Simulation summary

Ni3Sn4 in C2/m, +3.6% shear strain between [010] and [100] by HSE06 => lowest zone-center optical phonon frequency (negative if imaginary) 98.36 1/cm
SnCO₂Cl in C2/m by PBEsol => lowest zone-center optical phonon frequency (negative if imaginary) 41.97 1/cm, average high-frequency dielectric constant 4.395, directionally averaged long-wavelength refractive index 2.096
SnTaNbO6 in Cm, +1% biaxial strain in the (001) plane by PBEsol => lowest zone-center optical phonon frequency (negative if imaginary) -75.14 1/cm
SnPb₇Te₈ in Fm-3m by r²SCAN => lowest zone-center optical phonon frequency (negative if imaginary) -25.63 1/cm